clean Mo(110) surface, tris(tert-butoxy)(hydroxy)silane adsorbed on a full inhibitor layer of aniline (bound by aniline → C6H6N* + ½ H2; 2.6 per nm²), less one molecule per cell,, cell footprint 1.54 nm², gas pressure set to 10 Pa by transition-state theory on r2SCAN+rVV10 (remark: not checked against measurements; with estimated vibrations) → log10(θ) at adsorption-desorption equilibrium for the intact molecule, 250 °C, reactions ignored -2.6
amorphous Si3N4 film surface with NH2 and NH site densities of 4.3 and 4.3 nm⁻², respectively, bis(ethylcyclopentadienyl)ruthenium adsorbed on a full inhibitor layer of octylphosphonic acid (bound by OctPO3H2 + NH2* → PC8H18O3* + NH3; 4.3 per nm²), cell footprint 1.16 nm², gas pressure set to 10 Pa by transition-state theory on rev-vdW-DF2//r2SCAN+rVV10 (remark: not checked against measurements; one patch of a glass that a learned potential made; the slab has a lower form; with estimated vibrations) → log10(θ) at adsorption-desorption equilibrium for the intact molecule, 250 °C, reactions ignored -10.1